| Compound | Symmetry | System | Functional | Remark | Result |
|---|---|---|---|---|---|
| tetragonal Co<sub>2</sub>OS | #122 | - | r2SCAN | not the ground state; doubtful | formation energy -0.5 eV/atom |
| cubic Cs<sub>2</sub>GeF<sub>6</sub> (caesium hexafluorogermanate) | #225 | - | PBEsol | - | calculated smallest direct gap 6.288 eV |
| orthorhombic Ge<sub>2</sub>MoSi<sub>4</sub>Ti<sub>2</sub> | #21 | +1.5% biaxial strain in the (100) plane | r2SCAN | - | lattice constant a 4.731 Å; lattice constant b 8.396 Å; lattice constant c 6.646 Å; density 5.652 g/cm³; mean distance to the nearest neighbour 2.579 Å; shortest distance from Ge to its first shell of neighbours 2.616 Å |
| Ir2AgPt3Ni2Al8 | Amm2 | - | optB88-vdW | - | density of states within about 0.4 eV of the Fermi level 0.334 states/eV per atom |